{"compound": "the gas-phase reaction NbHF4 → NbF3 + HF", "method": "CCSD(T)//PBE0-D3(BJ)", "remark": "not checked against measurements; the products need a change of spin", "activation enthalpy at 298 K (one step) [kJ/mol]": 221.1}
{"compound": "gas-phase reaction Pt(MeCp)Me3 + NH3 → Pt(MeCp)Me2(NH2) + CH4", "method": "ωB97M(2)//PBE0-D3(BJ)", "remark": "not checked against measurements; the barrier from the reactants' complex may be much higher", "activation enthalpy at 298 K (one step, from separated reactants) [kJ/mol]": 209.8}
{"compound": "the gas-phase addition MoOF4 + SiH4 → MoH(SiH3O)F4", "method": "PBE0-D3(BJ)//ωB97X-D3(BJ)", "remark": "not checked against measurements", "activation enthalpy at 298 K (from separated reactants, singlet path) [kJ/mol]": 129.1}
{"compound": "gas-phase reaction Sb(OEt)3 + H2O → Sb(OH)(OEt)2 + EtOH", "method": "CCSD(T)//PBE0-D3(BJ)", "remark": "not checked against measurements; the barrier from the reactants' complex may be much higher", "activation enthalpy at 298 K (one step, from separated reactants) [kJ/mol]": 43.7}
{"compound": "gas-phase reaction RuO3 → RuO + O2", "method": "ωB97M-V//PBE0-D3(BJ)", "remark": "this method missed its lab check on main-group barriers; the saddle lies below the separated products; unsure, as CCSD(T) disagrees; spin-contaminated; the products need a change of spin", "activation enthalpy at 298 K (one step) [kJ/mol]": 283.7}
{"compound": "gas-phase reaction B(OMe)3 + H2S → B(OMe)2(SH) + MeOH", "method": "r2SCAN-D4//PBE0-D3(BJ)", "remark": "not checked against measurements; the barrier from the reactants' complex may be much higher", "activation enthalpy at 298 K (one step, from separated reactants) [kJ/mol]": 100.4}
{"compound": "the gas-phase reaction Sb(SiMe3)3 + HF → Sb(SiMe3)2F + SiHMe3", "method": "PBE0-D3(BJ)", "remark": "not checked against measurements; the barrier from the reactants' complex may be much higher", "activation enthalpy at 298 K (one step, from separated reactants) [kJ/mol]": 188.3, "activation entropy at 298 K and 1 bar (one step, from separated reactants) [J/(mol K)]": -125}
{"compound": "the gas-phase reaction Si(NHiPr)(NMe2)3 → SiH(NMe2)3 + HN=CMe2", "method": "r2SCAN-D4//PBE0-D3(BJ)", "remark": "not checked against measurements", "activation enthalpy at 298 K (one step) [kJ/mol]": 283.5}
{"compound": "the gas-phase reaction Si(NHtBu)(NMe2)3 → Si(NH2)(NMe2)3 + Me2C=CH2", "method": "ωB97M-V//PBE0-D3(BJ)", "remark": "not checked against measurements", "activation enthalpy at 298 K (one step) [kJ/mol]": 292.8, "Gibbs energy of activation at 298 K and 1 bar (one step) [kJ/mol]": 292, "Gibbs energy of activation at 500 K and 1 bar (one step) [kJ/mol]": 293, "Gibbs energy of activation at 700 K and 1 bar (one step) [kJ/mol]": 293}
{"compound": "gas-phase reaction BMe3 + H2O → BMe2(OH) + CH4", "method": "ωB97M-V//PBE0-D3(BJ)", "remark": "not checked against measurements; the barrier from the reactants' complex may be much higher", "activation enthalpy at 298 K (one step, from separated reactants) [kJ/mol]": 88.0, "Gibbs energy of activation at 298 K and 1 bar (one step, from separated reactants) [kJ/mol]": 137, "Gibbs energy of activation at 500 K and 1 bar (one step, from separated reactants) [kJ/mol]": 168, "Gibbs energy of activation at 700 K and 1 bar (one step, from separated reactants) [kJ/mol]": 198}
{"compound": "the gas-phase reaction MoO2Br2 + NH3 → MoO2Br(NH2) + HBr", "method": "CCSD(T)//PBE0-D3(BJ)", "remark": "not checked against measurements; the barrier from the reactants' complex may be much higher", "activation enthalpy at 298 K (one step, from separated reactants) [kJ/mol]": 77.8}
{"compound": "MoCl4 + H2O → MoH(OH)Cl4 (gas phase, oxidative addition)", "method": "r2SCAN-D4//ωB97X-D3(BJ)", "remark": "the same calculation in ωB97M-V missed its lab check on activation energies", "activation enthalpy at 298 K (from separated reactants, triplet path) [kJ/mol]": 240.3}
{"compound": "gas-phase reaction Al(CH3)BrCl → AlCl + CH3Br", "method": "ωB97M(2)//PBE0-D3(BJ)", "remark": "the same calculation in ωB97M-V missed its lab check on main-group barriers; the program warned about an electronic state", "activation enthalpy at 298 K (one step) [kJ/mol]": 425.3}
{"compound": "the gas-phase reaction Sn(NMe2)4 + H2O → Sn(NMe2)3(OH) + HNMe2", "method": "ωB97M-V//PBE0-D3(BJ)", "remark": "not checked against measurements; the reactants first form a complex; the barrier from the reactants' complex may be much higher", "activation enthalpy at 298 K (one step, from separated reactants) [kJ/mol]": -3.8, "Gibbs energy of activation at 298 K and 1 bar (one step, from separated reactants) [kJ/mol]": 41, "Gibbs energy of activation at 500 K and 1 bar (one step, from separated reactants) [kJ/mol]": 70, "Gibbs energy of activation at 700 K and 1 bar (one step, from separated reactants) [kJ/mol]": 99}
{"compound": "gas-phase reaction Cu(OEt) → CuH + MeCHO", "method": "r2SCAN-D4//PBE0-D3(BJ)", "remark": "not checked against measurements", "activation enthalpy at 298 K (one step) [kJ/mol]": 97.4}
{"compound": "gas-phase reaction La(iPrCp)3 + NH3 → La(iPrCp)2(NH2) + iPrCpH", "method": "PBE0-D3(BJ)", "remark": "not checked against measurements; the saddle lies below the separated products; the barrier from the reactants' complex may be much higher", "activation enthalpy at 298 K (one step, from separated reactants) [kJ/mol]": 84.5, "activation entropy at 298 K and 1 bar (one step, from separated reactants) [J/(mol K)]": -149}
{"compound": "gas-phase protolysis Si(CH3)3(N(CH3)2) + HI → SiI(CH3)2(N(CH3)2) + CH4", "method": "PBE0-D3(BJ)//ωB97X-D3(BJ)", "remark": "the same calculation in ωB97M-V missed its lab check on activation energies", "activation enthalpy at 298 K (from separated reactants, singlet path) [kJ/mol]": 88.9}
{"compound": "gas-phase reaction CH3CH2CH2N(CH3)CH3 → HN(CH3)2 + CH3CHCH2", "method": "rev-vdW-DF2//PBE0-D3(BJ)", "remark": "the same calculation in ωB97M-V missed its lab check on main-group barriers", "activation enthalpy at 298 K (one step) [kJ/mol]": 257.6}
{"compound": "gas-phase reaction SiH3(NiPr2) → SiH(NiPr2) + H2", "method": "ωB97M(2)//PBE0-D3(BJ)", "remark": "the same calculation in ωB97M-V missed its lab check", "activation enthalpy at 298 K (one step) [kJ/mol]": 258.4}
{"compound": "gas-phase reaction SnEt4 + NH3 → SnEt3(NH2) + C2H6", "method": "CCSD(T)//PBE0-D3(BJ)", "remark": "not checked against measurements; the barrier from the reactants' complex may be much higher", "activation enthalpy at 298 K (one step, from separated reactants) [kJ/mol]": 175.2}
{"compound": "ligand redistribution Zn(CH3)2(g) + SiH2Cl2(g) → Zn(CH3)Cl(g) + SiH2ClCH3(g)", "method": "CCSD(T)//ωB97X-D3(BJ)", "remark": "not checked against measurements; its basis overbinds saddles with such heavy atoms, so the barrier is probably too low", "activation enthalpy at 298 K (from separated reactants, singlet path) [kJ/mol]": 91.7}
{"compound": "gas-phase reaction Ir(C5Me5)(CO)2 + NH3 → Ir(NH2)(CO)2 + C5Me5H", "method": "CCSD(T)//PBE0-D3(BJ)", "remark": "not checked against measurements; the saddle lies below the separated products; the barrier from the reactants' complex may be much higher", "activation enthalpy at 298 K (one step, from separated reactants) [kJ/mol]": 137.5}
{"compound": "gas-phase reaction SnCl3(OtBu) → SnCl3(OH) + Me2C=CH2", "method": "ωB97M(2)//PBE0-D3(BJ)", "remark": "not checked against measurements", "activation enthalpy at 298 K (one step) [kJ/mol]": 211.5}
{"compound": "gas-phase reaction RuHF4 → RuF3 + HF", "method": "ωB97M(2)//PBE0-D3(BJ)", "remark": "not checked against measurements; a lower saddle may have been missed", "activation enthalpy at 298 K (one step) [kJ/mol]": 65.6}
{"compound": "gas-phase abstraction Rh(acac)3 + OH → Rh(CH3C(O)CHC(CH2)O)(acac)2 + H2O", "system": "acac: acetylacetonate", "method": "PW6B95-D3(BJ)//ωB97X-D3(BJ)", "remark": "the same calculation in ωB97M-V missed its lab check on activation energies", "activation enthalpy at 298 K (from separated reactants, doublet path) [kJ/mol]": -18.1}
{"compound": "gas-phase reaction SiCl3(CH2CH2CH3) + Si(OH)(OSiH3)3 → SiCl2(OH)(CH2CH2CH3) + SiCl(OSiH3)3", "system": "second reactant: a molecular model of a lone silanol; surface modeled: silica", "method": "PBE0-D3(BJ)//ωB97X-D3(BJ)", "remark": "not checked against measurements; part of the path wasn't followed, so the barrier may be higher; a lower saddle may exist", "activation enthalpy at 298 K (from separated reactants, singlet path) [kJ/mol]": 73.7}
{"compound": "gas-phase reaction InCl2(NHEt) → InCl2(NH2) + C2H4", "method": "ωB97M(2)//ωB97M-V", "remark": "not checked against measurements", "activation enthalpy at 298 K (one step) [kJ/mol]": 277.9}
{"compound": "gas-phase reaction Cr(iPr-amd)3 + H2O → Cr(OH)(iPr-amd)2 + HiPr-amd", "system": "iPr-amd: N,N'-diisopropylacetamidinato", "method": "ωB97M-V//PBE0-D3(BJ)", "remark": "not checked against measurements; the saddle lies below the separated products; the barrier from the reactants' complex may be much higher", "activation enthalpy at 298 K (one step, from separated reactants) [kJ/mol]": 60.9, "Gibbs energy of activation at 298 K and 1 bar (one step, from separated reactants) [kJ/mol]": 112, "Gibbs energy of activation at 500 K and 1 bar (one step, from separated reactants) [kJ/mol]": 146, "Gibbs energy of activation at 700 K and 1 bar (one step, from separated reactants) [kJ/mol]": 180}
{"compound": "the gas-phase reaction Al(C2H5)2(EtCp) → Al(cyclo[C(CH2CH2)CHCHCHCH])(C2H5) + C2H6", "method": "r2SCAN-D4//PBE0-D3(BJ)", "remark": "the same calculation in ωB97M-V missed its lab check on main-group barriers", "activation enthalpy at 298 K (one step) [kJ/mol]": 184.0}
{"compound": "gas-phase reaction SiHCl3 + HF → SiFCl3 + H2", "method": "CCSD(T)//PBE0-D3(BJ)", "remark": "not checked against measurements; the barrier from the reactants' complex may be much higher", "activation enthalpy at 298 K (one step, from separated reactants) [kJ/mol]": 150.9}
{"compound": "the gas-phase reaction TaHF4 → TaF3 + HF", "method": "PBE0-D3(BJ)", "remark": "not checked against measurements; the saddle lies below the separated products", "activation enthalpy at 298 K (one step) [kJ/mol]": 267.0, "activation entropy at 298 K and 1 bar (one step) [J/(mol K)]": 8}
{"compound": "abstraction AlF3(g) + CH3(g) → AlF2(g) + CH3F(g)", "method": "ωB97M-V//ωB97X-D3(BJ)", "remark": "this method missed its lab check on activation energies", "activation enthalpy at 298 K (from separated reactants, doublet path) [kJ/mol]": 191.6}